{"formula": "antiparallel bilayer of MoGe2N4 in AbBcBbA CbBaBbC stacking", "case": "sites lettered from the bottom, anions in capitals", "xc": "rev-vdW-DF2", "remark": "not checked against measurements", "relative energy with respect to AbBcBbA BaAcAaB stacking [meV per unit cell]": 38.92, "vertical separation between the closest atomic planes of neighboring layers [Å]": 3.007, "rigid-layer shear mode frequency [cm-1]": 9.4, "interlayer breathing mode frequency in the rigid-layer approximation [cm-1]": 24.6}
{"formula": "bilayer of WSiGeN4 (N-Si-N-W-N-Ge-N from the bottom) on WSiGeN4 (N-Ge-N-W-N-Si-N from the bottom) in AbBcBbA AcCbCcA stacking", "case": "sites lettered from the bottom, anions in capitals", "xc": "DFT-LDA", "remark": "not checked against measurements", "relative energy with respect to AbBcBbA BaAcAaB stacking [meV per unit cell]": 74.95, "vertical separation between the closest atomic planes of neighboring layers [Å]": 3.635}